With LDA, we obtain for Cd2MgS3 (I-4m2) (remark: doubtful: it includes the strain energy of another functional's geometry) a formation energy from the elements of -0.96 eV/atom.

Calculations on silver subfluoride (Ag2F) (P-3m1) with PBEsol yield a formation energy from the elements of -0.66 eV/atom. When it is measured, the formation enthalpy is -211 kJ/mol (298.15 K).

Calculations on TiWN (P4/nmm) with LAK (remark: doubtful: it includes the strain energy of another functional's geometry) yield a formation energy from the elements of -0.22 eV/atom.

With PBEsol, we obtain for TiSiC2 (R3m) a formation energy from the elements of 0.27 eV/atom.